First-principles data

Q: What does DFT-PBEsol give for Cu$_{4}$SiP in R-3m, rhombohedral?
A: The energy of formation is 0.0 eV per atom.

Task: estimate the hybrid DFT (HSE06) result for Ti$_{2}$MoNi in P4/mmm, tetragonal.
Answer: energy of formation -0.2 eV per atom

Task: estimate the DFT-PBEsol result for Ba$_{2}$CaSe$_{3}$ in P-3m1, trigonal.
Answer: energy of formation -2.0 eV per atom

Task: estimate the MACE-MPA-0 (machine-learned potential) result for V$_{2}$MoRh in P4/mmm, tetragonal.
Answer: energy of formation -0.2 eV per atom

Task: estimate the optB88-vdW result for La$_{4}$Au$_{3}$Ge in Pmm2, orthorhombic (remark: doubtful: it includes the strain energy of another functional's geometry).
Answer: energy of formation -0.8 eV per atom

Task: estimate the DFT-PBEsol result for Cs$_{4}$BiAsSb$_{4}$ in Fmm2, orthorhombic.
Answer: energy of formation -0.4 eV per atom

Task: estimate the DFT (LDA) result for B2Al2PAs3 in Cm (remark: doubtful: it includes the strain energy of another functional's geometry).
Answer: energy of formation -0.1 eV per atom

Q: What does r2SCAN+rVV10 give for MgMoSe$_{4}$ in C2/c, monoclinic?
A: The energy of formation is -0.6 eV per atom.

Task: estimate the r2SCAN+SOC result for Mg2Pt3Zn3 in Amm2 (remark: doubtful: it includes the strain energy of another functional's geometry).
Answer: energy of formation -0.6 eV per atom

Q: What does DFT (r2SCAN) give for MgHgZn2Te4 in Cm?
A: The energy of formation is -0.6 eV per atom.

Task: estimate the DFT (LDA) result for Na$_{2}$GeSeTe in P2$_{1}$/m, monoclinic (remark: doubtful: it includes the strain energy of another functional's geometry).
Answer: energy of formation -0.6 eV per atom

Q: What does BLYP give for Rb2SeBr4 in I4/mmm?
A: The energy of formation is -1.2 eV per atom.

Task: estimate the optB88-vdW result for Ti$_{2}$RuAl$_{5}$ in Cmmm, orthorhombic.
Answer: energy of formation -0.5 eV per atom

Q: What does hybrid DFT (HSE06) give for ZnRh2B2 in I4/mmm, No. 139?
A: The energy of formation is -0.5 eV per atom.

Task: estimate the PET-OMat-S (machine-learned potential) result for Mg$_{3}$Zn$_{2}$Se$_{2}$Te$_{3}$ in R3m, rhombohedral.
Answer: energy of formation -0.8 eV per atom

Task: estimate the MACE-MPA-0 (machine-learned potential) result for GaAl$_{3}$P$_{3}$As in Amm2, orthorhombic.
Answer: energy of formation -0.5 eV per atom